Simulation summary

With HSE06 + spin-orbit coupling, we obtain for CuInSeS [I212121] an intrinsic Seebeck coefficient at 600 K of -582 μV/K and an intrinsic Seebeck coefficient at 900 K of -370 μV/K.